First-principles data

Crystal  System  Theory  Remark  Energy cost of dividing into two surface-bound clusters with 4 and 2 atoms [eV]
cluster of 6 Zn atoms on Mo(110) precovered with 0.5 ML of O at threefold sites in a (2×1) pattern  lowest-energy structure found, unreacted with the surface  RPBE  the same calculation in r2SCAN+rVV10 missed its lab check; a larger cell may hold a lower, longer shape; rests on an intact structure that is metastable against reacting with the surface; the flat form isn't level  0.23